Formula	Symmetry	Case	Theory	Remark	Result	measured
InGa2P3	Cm	-	r²SCAN	-	directional harmonic mean hole mass ⟨1/mh*⟩⁻¹ 0.288 m_0	-
anti-CdCl2-type Cs2O	R-3m	-3.6% biaxial strain in the (0001) plane, other dimensions held	PBE	doubtful	directional harmonic mean hole mass ⟨1/mh*⟩⁻¹ 2.645 m_0	-
Na₂TaNbO₆	R3	+2% (0001) biaxial strain	GLLB-SC	doubtful	directional harmonic mean hole mass ⟨1/mh*⟩⁻¹ 3.426 m_0	-
SnGeSe₂	Pmc2₁	+1% (001) biaxial strain	LDA	-	directional harmonic mean hole mass ⟨1/mh*⟩⁻¹ 0.361 m_0; energy difference ΔE with respect to the unstrained lattice 1.360 meV per atom; average in-plane stress (tensile positive) 0.898 GPa	-
Mg3Cd3S5Se	P3m1	on the lattice of Mg3Zn3S5Se	r²SCAN	-	directional harmonic mean hole mass ⟨1/mh*⟩⁻¹ 0.500 m_0	-
FeAsS	P2₁/c	-	r²SCAN	doubtful	directional harmonic mean hole mass ⟨1/mh*⟩⁻¹ 1.967 m_0	-
TiSiC₂	P3m1	-	AM05	doubtful	directional harmonic mean hole mass ⟨1/mh*⟩⁻¹ 1.307 m_0	-
InAlSb2	P-4m2	-1% uniaxial strain along [100]	PBE+D3(BJ)	-	directional harmonic mean hole mass ⟨1/mh*⟩⁻¹ 0.083 m_0; energy difference ΔE with respect to the unstrained lattice 0.610 meV per atom; longitudinal stress in uniaxial tension (+) or compression (−) -0.681 GPa	-
TiO₂	Fd-3m	-1.2% (001) biaxial strain	GFN1-xTB (tight binding)	doubtful	directional harmonic mean hole mass ⟨1/mh*⟩⁻¹ 2.254 m_0	unstrained TiO2 (anatase, I41/amd): hole mass = 0.8 m_e
AgP2	P21/c	-2% biaxial strain in the (001) plane	PBEsol+D3	-	directional harmonic mean hole mass ⟨1/mh*⟩⁻¹ 0.309 m_0	-
zircon-type LuVO4	I41/amd	+3% uniaxial strain along [001]	r²SCAN	-	directional harmonic mean hole mass ⟨1/mh*⟩⁻¹ 4.987 m_0; energy difference ΔE with respect to the unstrained lattice 8.808 meV per atom; longitudinal stress in uniaxial tension (+) or compression (−) 7.122 GPa	-
Mg₂CdZnS₄	Pm	-	PBE+D3+SOC	-	directional harmonic mean hole mass ⟨1/mh*⟩⁻¹ 0.578 m_0	-
BiPTa2O4Te4	Cm	-	LAK	doubtful	directional harmonic mean hole mass ⟨1/mh*⟩⁻¹ 0.302 m_0	-
Al4As3Sb	Pmm2	-	LAK	doubtful	directional harmonic mean hole mass ⟨1/mh*⟩⁻¹ 0.377 m_0	-
Li₄GeO₄	P-1	-	PBE	-	directional harmonic mean hole mass ⟨1/mh*⟩⁻¹ 4.220 m_0	-
HfTiO₄	I4₁md	-	PBEsol	-	directional harmonic mean hole mass ⟨1/mh*⟩⁻¹ 2.217 m_0	-
HfSi₃C₄	P3m1	under an applied pressure of 5 GPa	r²SCAN	-	directional harmonic mean hole mass ⟨1/mh*⟩⁻¹ 2.335 m_0	-
SnZnO₂	P4/nmm	-	PBEsol	-	directional harmonic mean hole mass ⟨1/mh*⟩⁻¹ 0.652 m_0	-
BiAlO3	I4/mcm	on the lattice of InAlO3	PBEsol	-	directional harmonic mean hole mass ⟨1/mh*⟩⁻¹ 1.114 m_0	-
Na2NiTiO4	P2/m	+1.5% biaxial strain in the (100) plane	PBE	doubtful	directional harmonic mean hole mass ⟨1/mh*⟩⁻¹ 1.353 m_0	-
SnGeSiS₆	Cc	-	LAK	doubtful	directional harmonic mean hole mass ⟨1/mh*⟩⁻¹ 1.325 m_0	-
CuAlCl2Br2	Cm	-1% uniaxial strain along [010]	PBE+D3(BJ)	doubtful	directional harmonic mean hole mass ⟨1/mh*⟩⁻¹ 2.705 m_0	-
Ta₃SbO₁₀	Pmm2	-	r2SCAN+D3(BJ)	-	directional harmonic mean hole mass ⟨1/mh*⟩⁻¹ 1.882 m_0	-
Sc₂InGaO₆	R3	+0.5% (0001) biaxial strain	PBE	doubtful	directional harmonic mean hole mass ⟨1/mh*⟩⁻¹ 2.813 m_0	-
TlAlF4	I4/mcm	-0.75% biaxial strain in the (110) plane	PBE	doubtful	directional harmonic mean hole mass ⟨1/mh*⟩⁻¹ 1.299 m_0	-
LuTlPI	R3m	-	TASK	-	directional harmonic mean hole mass ⟨1/mh*⟩⁻¹ 0.526 m_0	-
Sn₂ZrTiO₆	Pmm2	[010] axis strained uniaxially by +1.5%	PBEsol	doubtful	directional harmonic mean hole mass ⟨1/mh*⟩⁻¹ 0.479 m_0	-
tetragonal perovskite BaTiO₃	-	[001] axis strained uniaxially by +0.8%	PBE	doubtful	directional harmonic mean hole mass ⟨1/mh*⟩⁻¹ 1.248 m_0	-
HgZnS2	Cm	+1.5% uniaxial strain along [010]	LDA	-	directional harmonic mean hole mass ⟨1/mh*⟩⁻¹ 0.254 m_0; energy difference ΔE with respect to the unstrained lattice 0.826 meV per atom; longitudinal stress in uniaxial tension (+) or compression (−) 0.831 GPa	-
SnGeSi₂O₈	Imm2	[010] axis strained uniaxially by +1.5%	PBEsol	-	directional harmonic mean hole mass ⟨1/mh*⟩⁻¹ 1.371 m_0; energy difference ΔE with respect to the unstrained lattice 2.476 meV per atom; longitudinal stress in uniaxial tension (+) or compression (−) 5.895 GPa	-
Sr₂HfTiO₆	Amm2	+1% (001) biaxial strain	LDA	-	directional harmonic mean hole mass ⟨1/mh*⟩⁻¹ 1.647 m_0	-
PbCdF₄	P4/mmm	-	PBEsol	-	directional harmonic mean hole mass ⟨1/mh*⟩⁻¹ 2.337 m_0	-